First-principles data

Within r2SCAN+rVV10, with independent particles, Ho2AlS (R-3m) is found to have an extinction coefficient k of the film at 365 nm of 1.96 and a 365 nm refractive index (RI) of the film of 1.96. Within r2SCAN, with independent particles, CoMn$_{3}$Si$_{4}$ (R3) is found to have an extinction coefficient k of the film at 365 nm of 1.86 and a 365 nm refractive index (RI) of the film of 2.96. Ta3VS6 (P6322) was studied in r2SCAN+rVV10, with independent particles, where its extinction coefficient k of the film at 365 nm equals 1.26 and its 365 nm refractive index (RI) of the film equals 3.05. Ca4GaSi3 (Pmm2) was studied in r2SCAN, with independent particles, where its extinction coefficient k of the film at 365 nm equals 2.24 and its 365 nm refractive index (RI) of the film equals 2.59.